DFT results

Measurements on Al2TiO5 (Cmcm) find a thermal conductivity of 2 W/(m K). When β-Al2TiO5 (Cmcm) is calculated with Boltzmann equation in r2SCAN, the share of the lattice thermal conductivity that is tunnelling between modes at 300 K by the Boltzmann equation in r2SCAN is 6.70 %, the mean width of the phonons, as a share of their frequency, in r2SCAN at 300 K is 2.4 % and the mean lattice thermal conductivity at 300 K by the Boltzmann equation in r2SCAN is 12.47 W/(m K).
We ran DD-RSH-CAM with spin-orbit coupling on Zn$_2$AlO$_2$N (No. 36) and found that its calculated excess of the least direct gap over the band gap by DD-RSH-CAM is 0.00 eV.
We ran DFT (r2SCAN) on ScHfNb$_2$C$_4$ (No. 160) and found that its density is 8.01 g/cm³, its energy above competing phases is 43 meV/atom and its states at Fermi level is 0.27 per eV per atom.
When AlGeO$_2$ (No. 166) is calculated with isotropic Eliashberg theory in r2SCAN, the superconducting temperature by isotropic Eliashberg theory is 3.6 K.